Calculated properties

When interstitial H in amorphous InGaZnO4 of low density (4.75 g/cm³) (168-atom sample no. 8) is calculated with DD-PBE0 (remark: a learned potential made the glass; the activation energy is too high, to judge by measurements), the long-range Em from the lowest-energy site in the +1 charge state is 1.91 eV.